Calculated properties

r²SCAN gives SrGe2Br5Cl (Cm, monoclinic) a mean distance from the Ge site to its 7 nearest neighbours of 2.997 Å.